Q: What does r²SCAN give for Hf2NbMn8Al (P3m1)?
A: The net magnetization is 0.42 μ_B/atom.

Q: What does r2SCAN+rVV10 give for AgSb2Te4 (R-3m)?
A: The net magnetization is 0.00 μ_B/atom.

Q: What does r²SCAN give for L21 ErCu2In (remark: 4f moments left out)?
A: The net magnetization is 0.00 μ_B/atom.

Task: estimate the r²SCAN result for HfIr2 (Cmmm).
Answer: net magnetization 0.00 μ_B/atom

Task: estimate the HSEsol result for Mg8Sn8Sb15S (C2).
Answer: net magnetization 0.00 μ_B/atom

Task: estimate the r²SCAN result for Zn2OS (I-42d).
Answer: net magnetization 0.00 μ_B/atom

Q: What does r²SCAN give for the strontium dysprosium ruthenium oxide Sr2DyRuO6 (P21/c) (remark: 4f moments left out)?
A: The net magnetization is 0.00 μ_B/atom.

Q: What does r²SCAN give for Sc12Co5In (Immm) (remark: the magnetic order is undecided)?
A: The net magnetization is 0.00 μ_B/atom.